At the PET-OMAD-S (machine-learned potential) level, Au3Ag6In2 (#12) (remark: without LO-TO splitting) shows a highest Γ-point phonon frequency of 155 cm^-1. At the MACE-MPA-0 (machine-learned potential) level, TiCoAl2 (R3m) (remark: without LO-TO splitting) shows a highest Γ-point phonon frequency of 267 cm^-1. At the MACE-MPA-0 (machine-learned potential) level, HfNbPd (P4/nmm) (remark: without LO-TO splitting) shows a highest Γ-point phonon frequency of 177 cm^-1. According to DFT (PBEsol), Sc2AgGa2 (#12) (remark: without LO-TO splitting) has a highest Γ-point phonon frequency of 253 cm^-1. At the DFT (r2SCAN) level, SrPd2InSn (#129) (remark: without LO-TO splitting) shows a highest Γ-point phonon frequency of 183 cm^-1. According to DFT (PBEsol), WRhNi6 (#139) (remark: without LO-TO splitting) has a highest Γ-point phonon frequency of 278 cm^-1. At the SevenNet-0+D3(BJ) (machine-learned potential) level, Zn3STe2 (#44) (remark: without LO-TO splitting) shows a highest Γ-point phonon frequency of 249 cm^-1. At the PET-OMAD-S (machine-learned potential) level, LaPdGaAl (#160) (remark: without LO-TO splitting) shows a highest Γ-point phonon frequency of 290 cm^-1. At the DFT (PBEsol) level, Sc4AuGa3 (#123) (remark: without LO-TO splitting) shows a highest Γ-point phonon frequency of 248 cm^-1. According to DFT (PBEsol), SrCaSn (#216) (remark: without LO-TO splitting) has a highest Γ-point phonon frequency of 147 cm^-1. According to DFT (PBEsol), BaAuAgGe2 (#119) (remark: without LO-TO splitting) has a highest Γ-point phonon frequency of 185 cm^-1. At the PET-MAD-S 1.6 (machine-learned potential) level, NbMoRuC (#187) (remark: without LO-TO splitting) shows a highest Γ-point phonon frequency of 640 cm^-1. At the DFT (PBEsol) level, Au3GaSn (#11) (remark: without LO-TO splitting) shows a highest Γ-point phonon frequency of 181 cm^-1. At the SevenNet-0 (machine-learned potential) level, CaRhZn (#62) (remark: without LO-TO splitting) shows a highest Γ-point phonon frequency of 196 cm^-1. According to MEAM (force field), Mn5Co2 (#15) (remark: without LO-TO splitting) has a highest Γ-point phonon frequency of 246 cm^-1. According to DFT (r2SCAN), CoPdNi2 (#160) (remark: without LO-TO splitting) has a highest Γ-point phonon frequency of 297 cm^-1. At the DFT (r2SCAN) level, Ni2AuCu (#119) (remark: doubtful; without LO-TO splitting) shows a highest Γ-point phonon frequency of 235 cm^-1. According to DFT (PBEsol), Sc3Zn2Ga (P-3m1) (remark: without LO-TO splitting) has a highest Γ-point phonon frequency of 239 cm^-1. At the MACE-MPA-0 (machine-learned potential) level, Sc3Pt2Ga3 (#189) (remark: without LO-TO splitting) shows a highest Γ-point phonon frequency of 246 cm^-1. According to MACE-MPA-0 (machine-learned potential), Mg8Ag2In (#44) (remark: without LO-TO splitting) has a highest Γ-point phonon frequency of 250 cm^-1. According to DFT (PBEsol), CdTiTeO6 (#149) (remark: without LO-TO splitting) has a highest Γ-point phonon frequency of 661 cm^-1. According to DFT (PBEsol), NiCuTe (#129) (remark: without LO-TO splitting) has a highest Γ-point phonon frequency of 208 cm^-1. According to DFT (PBEsol), Pt3Sn2 (Pnma) (remark: without LO-TO splitting) has a highest Γ-point phonon frequency of 224 cm^-1. At the EAM (force field) level, Zr3NiCu2Al3 (#189) (remark: without LO-TO splitting) shows a highest Γ-point phonon frequency of 348 cm^-1. At the DFT (PBEsol) level, AuCu4 (#139) (remark: without LO-TO splitting) shows a highest Γ-point phonon frequency of 244 cm^-1. At the DFT (PBEsol) level, strontium fluorotitanate (#166) (remark: without LO-TO splitting) shows a highest Γ-point phonon frequency of 619 cm^-1. At the DFT (PBEsol) level, CoCu (#129) (remark: without LO-TO splitting) shows a highest Γ-point phonon frequency of 284 cm^-1. At the MACE-MPA-0 (machine-learned potential) level, Ti2NiZn5 (#139) (remark: without LO-TO splitting) shows a highest Γ-point phonon frequency of 233 cm^-1. According to DFT (PBEsol), Ir8Rh2Co (#12) (remark: without LO-TO splitting) has a highest Γ-point phonon frequency of 225 cm^-1. At the DFT (PBEsol) level, MnRuNiGa (#216) (remark: without LO-TO splitting) shows a highest Γ-point phonon frequency of 236 cm^-1. At the PET-MAD-S 1.6 (machine-learned potential) level, CsGeSbBr6 (#149) (remark: without LO-TO splitting) shows a highest Γ-point phonon frequency of 190 cm^-1. According to PET-OMat-S (machine-learned potential), Zr3S (#82) (remark: without LO-TO splitting) has a highest Γ-point phonon frequency of 282 cm^-1.